First-principles data

Formula & Space group & System & Functional & Remark & Surface formation energy [J/m²] \\
\hline
orthorhombic W2GeSi3 & Amm2 & (010)-oriented surface, 4.6 Å film & rSCAN & doubtful: it includes the strain energy of another functional's geometry & 2.15 \\